Calculated properties

According to optB88-vdW//r2SCAN+rVV10, bis(tert-butylimido)bis(dimethylamido)molybdenum adsorbed on a full inhibitor layer of (dimethylamino)trimethylsilane (bound by SiMe3(NMe2) → SiC5H14N* + ½ H2; 2.0 per nm²), less one molecule per cell, on clean (110) surface of tungsten (1.48 nm² of surface per supercell) (remark: not checked against measurements; the inhibitors move aside, over an unknown barrier) has an adsorption energy for molecular (undissociated) adsorption, negative if favorable of -3.05 eV.

At the ωB97M-V//r2SCAN+rVV10 level, methoxo(methyl)bis(methylcyclopentadienyl)hafnium adsorbed on amorphous HfO$_2$ surface bearing 6.7 OH groups per nm² (1.19 nm² of surface per supercell) (remark: not checked against measurements; one patch of a glass that a learned potential made) shows an adsorption energy for molecular (undissociated) adsorption, negative if favorable of -1.66 eV.

According to HSE06-D3(BJ)//r2SCAN+rVV10, HfCl4 adsorbed on a full inhibitor layer of (dimethylamino)trimethylsilane (bound by SiMe3(NMe2) + H* → SiC3H9* + C2H7N; 0.7 per nm²) on methylated amorphous SiO2 (a model of SiOCH), with 2.8 Si-CH3 and 1.4 OH per nm² (1.45 nm² cell) (remark: not checked against measurements; one patch of a glass that a learned potential made; the slab may have a lower form) has an adsorption energy for molecular (undissociated) adsorption, negative if favorable of -0.63 eV.

According to HSE06-D3(BJ)//r2SCAN+rVV10, MoCl5 adsorbed on a full inhibitor layer of butyl(dimethylamino)dimethylsilane (bound by SiMe2(nBu)(NMe2) + H* → SiC6H15* + C2H7N; 2.7 per nm²) on amorphous Al2O3 with 7.2 OH per nm² (1.11 nm² cell) (remark: not checked against measurements; one patch of a glass that a learned potential made; the slab has a lower form) has an adsorption energy for molecular (undissociated) adsorption, negative if favorable of -0.72 eV.

According to optB88-vdW//r2SCAN+rVV10, MoO2Cl2 adsorbed on a full inhibitor layer of acetic acid (bound by AcOH → C2H3O* + O* + ½ H2; 3.9 per nm²), less one molecule per cell, on clean (110) surface of molybdenum (1.54 nm² of surface per supercell) (remark: not checked against measurements) has an adsorption energy for molecular (undissociated) adsorption, negative if favorable of -2.30 eV.

According to rev-vdW-DF2//r2SCAN+rVV10, tetrakis(dimethylamido)hafnium adsorbed on a full inhibitor layer of methanesulfonic acid (bound by MeSO3H + NH2* → CH3SO3* + NH3; 3.4 per nm²) on a-Si$_3$N$_4$ slab terminated by NH$_2$ (4.3 nm⁻²) and NH (4.3 nm⁻²) (1.16 nm² of surface per supercell) (remark: not checked against measurements; one patch of a glass that a learned potential made; the slab has a lower form) has an adsorption energy for molecular (undissociated) adsorption, negative if favorable of -0.70 eV.

At the rev-vdW-DF2//r2SCAN+rVV10 level, tricarbonyl(1,3-cyclohexadiene)ruthenium adsorbed on a full inhibitor layer of acetylacetone (enol) (bound by Hacac → C5H7O2* + ½ H2; 2.5 per nm²) on clean (0001) surface of ruthenium (1.57 nm² of surface per supercell) (remark: not checked against measurements) shows an adsorption energy for molecular (undissociated) adsorption, negative if favorable of -0.67 eV.

At the rev-vdW-DF2//r2SCAN+rVV10 level, HfCl4 adsorbed on a full inhibitor layer of butanal (bound by butanal → C4H7O* + H*; 3.8 per nm²), less one molecule per cell, on bare C54-TiSi2(001) (1.57 nm² cell) (remark: not checked against measurements; the inhibitors move aside, over an unknown barrier; the slab has a lower form) shows an adsorption energy for molecular (undissociated) adsorption, negative if favorable of -1.57 eV.

According to rev-vdW-DF2//r2SCAN+rVV10, tricarbonyl(2,3-dimethylbutadiene)ruthenium adsorbed on a full inhibitor layer of aniline (bound by aniline → C6H6N* + ½ H2; 4.5 per nm²) on bare TiN(100) (1.78 nm² cell) (remark: not checked against measurements; its electronic state is in doubt) has an adsorption energy for molecular (undissociated) adsorption, negative if favorable of -0.37 eV.

According to rev-vdW-DF2//r2SCAN+rVV10, MoCl5 adsorbed on a full inhibitor layer of ethanol (bound by EtOH → C2H5O* + ½ H2; 4.7 per nm²), less one molecule per cell, on clean (111) surface of copper (1.48 nm² of surface per supercell) (remark: not checked against measurements; the inhibitors move aside, over an unknown barrier) has an adsorption energy for molecular (undissociated) adsorption, negative if favorable of -2.66 eV.